Simulation summary

We ran HSE06 on r²SCAN geometries on an O atom (bonded to 3 Ga; 3.18 Å from the defect) at interstitial H (charge -1; as a hydroxyl; nearest metals Ga at 2.4 Å, Ga at 2.6 Å, Zn at 2.9 Å, In at 2.9 Å and Zn at 3.0 Å) in amorphous InGaZnO₄ (a-InGaZnO₄) (remark: such values missed their lab check; a learned potential made the glass; it may ionize in a larger cell; metals trap two of the electrons, and in HSE06 such forms are almost never as stable as charge +1; includes a lasting rearrangement of the glass) and found that its C_Q(¹⁷O) is 5.75 MHz. We ran HSE06 on r²SCAN geometries on an O atom (bonded to 3 Zn; 3.25 Å from the defect) at interstitial H (charge -1; as H on metal; nearest metals Zn at 1.6 Å, Zn at 1.7 Å, Zn at 2.2 Å, Zn at 2.8 Å and Zn at 3.2 Å) in amorphous Ga-Zn mixed oxide with a molar Ga-to-Zn ratio of 1:5 (remark: such values missed their lab check; a learned potential made the glass; usually not the lowest form at this charge; includes a lasting rearrangement of the glass) and found that its C_Q(¹⁷O) is 3.10 MHz. When an O atom (bonded to 1 In and 3 Zn; 3.00 Å from the defect) at interstitial H (charge -1; as H on metal; nearest metals In at 1.8 Å, Zn at 1.8 Å, In at 3.0 Å, Zn at 3.1 Å and Zn at 3.2 Å) in amorphous In-Ga-Zn oxide (In:Ga:Zn = 2:1:2) is calculated with HSE06 on r²SCAN geometries (remark: such values missed their lab check; a learned potential made the glass; usually not the lowest form at this charge), the C_Q(¹⁷O) is -2.77 MHz. When an O atom (bonded to 3 In; 2.13 Å from the defect) at interstitial H (charge -1; as a hydroxyl; nearest metals In at 2.6 Å, In at 2.7 Å, In at 3.0 Å, Zn at 3.0 Å and In at 3.2 Å) in amorphous In-Ga-Zn-O (In:Ga:Zn = 4:2:3) is calculated with DFT-r2SCAN (remark: such values missed their lab check; a learned potential made the glass; metals trap two of the electrons, and in HSE06 such forms are almost never as stable as charge +1), the C_Q(¹⁷O) is 4.31 MHz and the electric-field-gradient (EFG) asymmetry η is 0.32.